Simulation summary

rhombohedral LiAlPI (R3m), magnesium atom occupying a lithium lattice site (MgLi), 1 of 7 replaced | PBE+D3 (remark: doubtful: it includes the strain energy of another functional's geometry) | substitution energy: -0.56 eV
hexagonal ScCuSi(10-10) surface (P-62m), film thickness 5.5 Å | PBEsol | mean distance to the nearest neighbour: 2.517 Å | distance between the film's outermost nuclei: 4.571 Å | shortest distance between two atoms: 2.428 Å
trigonal Na2BaMgN2O8 (P-3) | MACE-MPA-0+D3(BJ) (machine-learned potential) | bulk modulus: 66 GPa
triclinic Te7Se5 (P1) | rev-vdW-DF2 (remark: doubtful: it includes the strain energy of another functional's geometry) | energy of formation: 0.01 eV/atom
SiO2, (100) film, about 13 Å thick | PBEsol+D3(BJ) | ionization energy: 8.56 eV
rhombohedral ScInGa2O6 (R3) | WC | energy of mixing from ScIn3O6 and ScGa3O6 in the R3 structure: 8.228 meV/atom
trigonal AlBN2(11-20) surface (P3m1), film thickness 4.3 Å | PBE0@PBE | computed smallest direct gap: 3.519 eV
K4SnTe4 (P-43m), neutral Te vacancy, 36-atom cell, from the pure elements | PET-OMat-S (machine-learned potential) | defect formation energy: 0.68 eV
tetragonal GeHf5N8 (I-4), neutral missing nitrogen atom (VN) (next to 1 Ge and 2 Hf), 28-atom supercell | PBE | mean outward shift of the defect site's first shell of neighbours: -0.088 Å | largest shift of a host atom: 0.225 Å
trigonal SnSi5C6 (P3m1), boron atom occupying a carbon lattice site (BC) (site 6 of 6), 1 of 24 replaced | SevenNet-0 (machine-learned potential) | substitution energy: 0.34 eV
Sr2HfRuO6 (I4/m) | HSE06 | largest spin moment on one atom: 1.191 μB
Cr2Tl (I4/mmm) | vdW-DF-cx | computed band gap: 0.00 eV
orthorhombic Mn2FeCo3P3 (Amm2) | LDA | largest spin moment on one atom: 2.417 μB
monoclinic Pb2SnGeS4 (Pm) | rev-vdW-DF2 | hole mass (harmonic mean over directions): 0.577 m_e
Ba6SiGeO10 (I-42m) | MACE-MPA-0 (machine-learned potential) | shear modulus (Hill average): 34.06 GPa | Young's modulus (Hill average): 88.51 GPa | highest zone-centre vibration of the computed cell: 849.2 cm⁻¹ | energy of mixing from Ba3GeO5 and Ba3SiO5 in the I4/mcm structure: 1.612 meV/atom | Poisson's ratio (Hill average): 0.299 | longitudinal speed of sound in a polycrystal: 4.607 km/s
orthorhombic potassium chloride (Immm), with -1% equibiaxial strain applied parallel to (110) | PBEsol | lattice constant a: 4.371 Å | lattice constant b: 4.450 Å | lattice constant c: 6.181 Å